Computed values

Crystal  Space group  Case  Method  Calculated E$_{g}$ (direct) [eV]
lead hafnium zirconium oxide Pb$_{2}$HfZrO$_{6}$  P4/mmm  P = 4 GPa  AM05  2.416